## B in place of one Ni atom in the top plane of the ferromagnetic Ni(100) surface
BEEF-vdW on rescaled rev-vdW-DF2 geometries results
remark: the same calculation in rev-vdW-DF2 missed its lab check on pure metals
substitutional formation energy E_f (μ_B from gaseous BH3 minus 3/2 H2, μ_Ni from ferromagnetic solid Ni): -1.04 eV
segregation energy relative to the equivalent site 5.2 Å below the surface (negative if this site is favored): -0.93 eV

## substitutional S at the W site 3.1 Å below the Si-terminated (112) surface of tetragonal WSi2, S displaced from the lattice site after relaxation
rev-vdW-DF2 results
remark: this method missed its lab check on pure metals
ΔE for host + H2S(g) → host with S replacing one W + H2(g) + W(s): 3.12 eV
segregation energy relative to the equivalent site 5.1 Å below the surface (negative if this site is favored): -0.81 eV